DFT results

Li5CdAg6Sn4 (Fmm2, no. 42), -2% [001] uniaxial strain
functional: PBE
a: 9.543 Å
cell length b: 12.25 Å
c: 10.28 Å
theoretical density: 7.016 g/cc
average nearest-neighbor distance: 2.907 Å
minimum first-shell coordination distance d_min of Ag: 2.888 Å